- pristine MgO(100), Si atom (in C3H9Si; bonded to 3 C, and to O of the surface) of the adsorbed product of the step SiMe3(NMe2) → SiMe3* + NMe2*, coverage 0.71 per nm²: r2SCAN+rVV10 (remark: the product may have lower forms) minimum bond distance r_min(Si–C) 1.87 angstrom, length of the longest silicon–carbon bond 1.91 angstrom, adsorbate–surface Si–O bond length 1.70 angstrom, height h above the top non-H atom of the adsorbate-free slab 2.2 angstrom
- bare Mo(110) surface, Si atom (in C2H6Si; bonded to 2 C, and to 3 Mo of the surface) of the adsorbed product of the step SiMe3* → SiMe2* + Me* (earlier: SiMe3(NMe2) dissociates at its bond to NMe2), coverage 0.89 per nm²: r2SCAN+rVV10 (remark: the product may have lower forms) minimum bond distance r_min(Si–C) 1.89 angstrom, length of the longest silicon–carbon bond 1.93 angstrom, d_min(Si_ads–Mo_surf) 2.51 angstrom, length of the longest bond from silicon to surface molybdenum 2.68 angstrom, height h above the top non-H atom of the adsorbate-free slab 2.0 angstrom
- 4H-SiC(0001), with one H on each top Si atom, surface Si atom (bonded to 3 C, and to O of the adsorbate; level with the adsorbate-free surface's top heavy atom) beside reacted N2O (split into N2 (with no bond to the surface) and OH (with H from the slab, on Si)), coverage 1.02 per nm²: r2SCAN+rVV10 (remark: other products may be lower) minimum bond distance r_min(Si–C) 1.87 angstrom, length of the longest silicon–carbon bond 1.88 angstrom, Si–O bond length to the adsorbate 1.64 angstrom